Simulation summary

- the first transition state in the aqueous cleavage of the Sn-O bond of Sn(OH)3-OSn(OH)3 (a cluster model of SnO2) by H3PO4, 2 further explicit waters, etchant at 1 mol/L, a path on which the metal first binds the new group; at this point: Sn-O forms and H transfer: B3LYP-D4/C-PCM Sn-O distance (bond to the leaving group) 2.088 Å, magnitude of the imaginary frequency 51 cm-1, Sn-O distance (forming bond) 3.374 Å, angle between the forming bond and the bond to the leaving group 84 degrees